Computed values

trigonal Cd₄Se₃Te (space group P3m1), P at the Se position (site 1 of 3), doped at 1 in 12, biaxially strained by +2.4% in the (0001) plane / DFT-PBE / lattice constant a: 4.568 Å / lattice constant c: 14.28 Å / mean distance from the doped site to its 4 nearest neighbours: 2.565 Å / change in volume per atom: -0.174 %
trigonal AlTi₃N₄ (space group P3m1) / DFT (r2SCAN) / density of states within about 0.2 eV of the Fermi level: 0.571 states/eV per atom